Computed values

We ran HSE03 on a neutral tungsten monovacancy (site 1 of 2) in hP16-WB3 (48-atom host supercell) and found that its density of states within about 0.4 eV of the Fermi level is 0.229 states/eV per atom.